| Crystal | Space group | System | Theory | Remark | Result |
|---|---|---|---|---|---|
| S4SnTi | P2/m | - | LDA | - | density of states N(E) averaged over approximately E_F ± 0.2 eV 0.189 states/eV per atom |
| GeSiS2O2 | C2 | - | r2SCAN | - | hole eff. mass (directional harmonic avg.) 1.232 mₑ |
| Hf2O8TiV | Cm | - | r2SCAN | - | largest single-site spin moment (m_max) 1.012 μ_B; alloy formation enthalpy from the Cm parent compounds Ti3VO8 and Hf3VO8 20.00 meV/atom |
| Al6As | R-3m | Ge at the Al position (next to 5 Al and 1 As), Ge doping level: 2.08% | PBE | doubtful: the average over energy may be far from the value at the Fermi level itself, and can even change the other way | density of states N(E) averaged over approximately E_F ± 0.4 eV 0.319 states/eV per atom |
| NbRu2Ta | P4/mmm | (1 1 0) facet, 8.7 Å thick | optB86b-vdW | - | calculated band-gap energy 0.00 eV |
| HgTe2Zn | R3m | (11-20) facet, 4.5 Å thick | PBEsol+D3(BJ) | - | calculated band-gap energy 1.73 eV |
| Ge3Si | C2/m | (1 0 0) facet, hydrogen-terminated film, 13.0 Å thick | vdW-DF | - | EA 3.77 eV |
| Pd2Si2Th | I4/mmm | - | r2SCAN | - | density of states N(E) averaged over approximately E_F ± 0.4 eV 0.444 states/eV per atom |
| Al2SbAs | P-4m2 | Te substituting for As, 1 in 8 | HSE06 | - | calculated largest spacing between adjacent energy levels near the Fermi level 1.340 eV; calculated E_gap (HOMO-LUMO) 0.000 eV |
| AlNbO4 | Pnc2 | - | HSE06@PBE | - | calculated largest spacing between adjacent energy levels near the Fermi level 5.151 eV; calculated E_gap (HOMO-LUMO) 5.151 eV |
| O5Ta2 | Cmmm | (0 1 0) facet, 13.0 Å thick | PBE0@PBE | - | ionization potential 7.18 eV |
| AsH5O10P2 | P-1 | - | PBE0@PBE | - | calculated band-gap energy 7.27 eV |